Formula & Case & Functional & Remark & Result \\
\hline
F on O's site in amorphous InGaZnO4 of low density (5.24 g/cm³) & charge +1, as a fluoride ion, with F bonded to In at 2.11 Å, In at 2.13 Å, Zn at 2.38 Å & DFT-r2SCAN & a learned potential made the glass & highest harmonic wavenumber of the defect's atoms, with the host held 446 cm-1; Bader charge of that F -0.78 e \\
interstitial O in amorphous In-Ga-Zn-O with an In:Ga:Zn atomic ratio of 3:1:2 & charge -2, as an oxide ion, with O bonded to Ga at 1.79 Å, In at 2.12 Å, Zn at 2.13 Å & DFT-r2SCAN & a learned potential made the glass & highest harmonic wavenumber of the defect's atoms, with the host held 702 cm-1; Bader charge of that O -1.30 e \\
N on O's site in amorphous In-Ga-Zn oxide (In:Ga:Zn = 4:1:1) & charge -1, as a nitride ion, with N bonded to In at 2.08 Å, In at 2.15 Å, In at 2.24 Å, In at 2.33 Å & DFT-r2SCAN & a learned potential made the glass & highest harmonic wavenumber of the defect's atoms, with the host held 637 cm-1; Bader charge of that N -1.51 e \\
interstitial O in amorphous In-Ga-Zn-O with an In:Ga:Zn atomic ratio of 1:3:6 & charge -2, as an oxide ion, with O bonded to Ga at 1.82 Å, Ga at 2.04 Å, In at 2.15 Å & DFT-r2SCAN & a learned potential made the glass & highest harmonic wavenumber of the defect's atoms, with the host held 666 cm-1; Bader charge of that O -1.32 e \\
F_O defect in amorphous In$_{2}$O$_{3}$ & fluorine incorporated as fluoride, binding three indium atoms at 2.23, 2.28 and 2.30 Å, defect charge +1 & DFT-r2SCAN & a learned potential made the glass & highest harmonic wavenumber of the defect's atoms, with the host held 351 cm-1; Bader charge of that F -0.81 e \\
F on O's site in amorphous In-Ga-Zn oxide (In:Ga:Zn = 1:2:1) & charge +1, as a fluoride ion, with F bonded to Ga at 1.88 Å, Ga at 1.91 Å & DFT-r2SCAN & a learned potential made the glass & highest harmonic wavenumber of the defect's atoms, with the host held 501 cm-1; Bader charge of that F -0.78 e \\
O interstitial in an amorphous Ga-Zn mixed oxide (Ga:Zn = 1:5 by moles of metal) & charge -2, as an oxide ion, with O bonded to Ga at 1.94 Å, Zn at 1.95 Å, Zn at 1.97 Å, Zn at 2.24 Å & DFT-r2SCAN & a learned potential made the glass & highest harmonic wavenumber of the defect's atoms, with the host held 539 cm-1; Bader charge of that O -1.32 e \\
amorphous indium gallium oxide (2:1 In:Ga) with one O replaced by N & charge -1, as a nitride ion, with N bonded to Ga at 1.84 Å, In at 2.09 Å, In at 2.13 Å & DFT-r2SCAN & a learned potential made the glass & highest harmonic wavenumber of the defect's atoms, with the host held 748 cm-1; Bader charge of that N -1.56 e \\
N occupying the oxygen site in amorphous 2:1:2 In-Ga-Zn oxide & charge -1, as a nitride ion, with N bonded to Zn at 1.95 Å, Zn at 1.96 Å, In at 2.07 Å, In at 2.17 Å & DFT-r2SCAN & a learned potential made the glass & highest harmonic wavenumber of the defect's atoms, with the host held 686 cm-1; Bader charge of that N -1.49 e \\
interstitial Cl in amorphous In-Ga-Zn-O with an In:Ga:Zn atomic ratio of 2:3:1 & charge -1, as a chloride ion, with Cl bonded to In at 2.45 Å, Ga at 2.68 Å, In at 2.89 Å & DFT-r2SCAN & a learned potential made the glass & highest harmonic wavenumber of the defect's atoms, with the host held 268 cm-1; Bader charge of that Cl -0.67 e \\
interstitial O in amorphous In-Ga-Zn-O with an In:Ga:Zn atomic ratio of 3:2:1 & charge -2, as an oxide ion, with O bonded to Ga at 1.80 Å, In at 2.11 Å, In at 2.56 Å & DFT-r2SCAN & a learned potential made the glass & highest harmonic wavenumber of the defect's atoms, with the host held 628 cm-1; Bader charge of that O -1.26 e \\
Cl occupying the oxygen site in amorphous 3:1:1 In-Ga-Zn oxide & charge +1, as a chloride ion, with Cl bonded to In at 2.56 Å, In at 2.63 Å, In at 2.94 Å & DFT-r2SCAN & a learned potential made the glass & highest harmonic wavenumber of the defect's atoms, with the host held 256 cm-1; Bader charge of that Cl -0.65 e \\